{"formula": "Re3Ni", "case": "(0001) film, about 9 Å thick, with Pd for the outermost Ni", "xc": "PW91", "density of states within about 0.2 eV of the Fermi level [states/eV per atom]": 0.600}